Simulation summary

[r2SCAN+U] Ba2CrO4 (Pnma): formation energy = -2.8 eV per atom
[r2SCAN] ScW2N4 (P-3m1), no spin: volume = 11 Å³ per atom
[r2SCAN] Ta7Ca6N14 (3-11) surface (P-1): surface energy = 1.0 J/m²
[r2SCAN+U] Mo4BiLu7O24 (P1): bulk modulus = 163 GPa
[r2SCANh] Li2Si(CN2)3 (R-3c): formation energy = -0.5 eV per atom
[HSE06] Fr2Mg2S3O12 (P2_13): electronic permittivity = 2.54, lowest optical vibration at Γ = 43 cm⁻¹, highest vibration at Γ, with the longitudinal shift = 1249 cm⁻¹
[full matrix elements in PBEsol, on HSE06's bands] Be3ZnSe4 (P-4m2), carriers: holes: hole mobility from full matrix elements = 160 cm²/(V s)
[r2SCAN] Ga2ZnGeP4 (I-42m), temperature: 300, grain: 20: lattice thermal conductivity along c at 300 K by the Boltzmann equation in r2SCAN = 57.16 W/(m K)
[r2SCAN] TbB2C (Pbam): phonon-limited resistivity at 300 K = 33 μΩ cm
[r2SCAN, from the optical spectrum] Li3N2 (Immm): plasma energy of the free electrons = 4.41 eV
[r2SCAN, from the optical spectrum] Sr4Ca2V5MoO18 (P4/mmm): plasma energy of the free electrons = 3.18 eV
[r2SCAN+rVV10] WTiO4 (100) surface (P2_1/c): work function = 4.3 eV
[r2SCAN+DMFT at 600 K with a fixed double counting, paramagnetic, from the conductivity under 0.5 eV] LaMn (Pm-3m), double counting: fixed, bands: r2scan, kelvin: 600, wavelength: 5000: plasma energy of the conductivity under 0.5 eV by DMFT = 3.81 eV
[r2SCAN with independent particles and HSE06's gap] Ti2PoO6 (Pbcn), gap: HSE06, wavelength: 589, thickness: 500: spread of the onset of absorption between polarisations = 0.08 eV, absorption coefficient at 589 nm = 0.00 per μm, limiting solar efficiency of a film 500 nm thick = 0.0 %, electronic permittivity by independent particles = 6.21, Abbe number = 17.2
[HSE06] LiSi3As3 (C2/m): calculated least direct gap = 2.25 eV
[r2SCAN] monoclinic WO3 (P2_1/c): static dielectric constant = 87; vs expt.: static permittivity 300